Q: What does DFT (r2SCAN) give for NbNiRh$_2$ (No. 123)?
A: The ρλ figure of merit along the worst transport axis is 17.6 ×10⁻¹⁶ Ω m² and the transport spin polarization P$_t$ is -25 %.

Task: estimate the DFT (r2SCAN) result for NiIr (No. 51).
Answer: ρλ figure of merit along the worst transport axis 11.2 ×10⁻¹⁶ Ω m²

Q: What does DFT (r2SCAN) give for Zr$_6$AlSn (No. 187)?
A: The ρλ figure of merit along the worst transport axis is 38.3 ×10⁻¹⁶ Ω m².

Q: What does DFT (r2SCAN) give for Mg$_5$Zn$_3$ (No. 140)?
A: The ρλ figure of merit along the worst transport axis is 13.2 ×10⁻¹⁶ Ω m².

Task: estimate the DFT (r2SCAN) result for La$_2$AgAl$_3$ (No. 8).
Answer: ρλ figure of merit along the worst transport axis 53.9 ×10⁻¹⁶ Ω m²

Q: What does DFT (r2SCAN) give for TaN (tantalum(III) nitride) (No. 189)?
A: The ρλ figure of merit along the worst transport axis is 39.5 ×10⁻¹⁶ Ω m².

Task: estimate the DFT (r2SCAN) result for CaRuO$_3$ (calcium ruthenium trioxide) (No. 62).
Answer: ρλ figure of merit along the worst transport axis 26.5 ×10⁻¹⁶ Ω m² and transport spin polarization P$_t$ -100 %

Q: What does DFT (r2SCAN) give for CaPt$_2$Zn (No. 166)?
A: The ρλ figure of merit along the worst transport axis is 25.4 ×10⁻¹⁶ Ω m².

Q: What does DFT (r2SCAN) give for YbMn2Si2 (I4/mmm)?
A: The ρλ figure of merit along the worst transport axis is 30.0 ×10⁻¹⁶ Ω m².

Q: What does DFT (r2SCAN) give for Th$_4$PdPt$_3$ (No. 25)?
A: The ρλ figure of merit along the worst transport axis is 19.4 ×10⁻¹⁶ Ω m².

Q: What does DFT (r2SCAN) give for BaCaAg$_2$Au$_2$ (No. 164)?
A: The ρλ figure of merit along the worst transport axis is 43.0 ×10⁻¹⁶ Ω m².

Task: estimate the DFT (r2SCAN) result for La$_2$NiRh$_3$As$_4$ (No. 115).
Answer: ρλ figure of merit along the worst transport axis 35.0 ×10⁻¹⁶ Ω m²